Simulation summary

- monoclinic Y₃NTe₃ (P2₁/c), electrons as charge carriers: HSE06 + spin-orbit coupling Seebeck coefficient α for a doping density of 1e+18/cm³ at 600 K -646 μV/K, Seebeck coefficient α for a doping density of 1e+19/cm³ at 600 K -448 μV/K, Seebeck coefficient α for a doping density of 1e+20/cm³ at 600 K -256 μV/K, Seebeck coefficient α for a doping density of 1e+21/cm³ at 600 K -90 μV/K
- cubic Ga₃Na₄Ge₃O₁₂Br (P4̄3n), for T = 300 K: r2SCAN median mean free path of heat-carrying phonons 58 nm, median phonon group velocity (heat-carrying modes) 2.4 km/s, median relaxation time of heat-carrying phonons 22 ps